Task: estimate the HSE result for WTeSe (space group P-6m2).
Answer: theoretical band gap 0.9 eV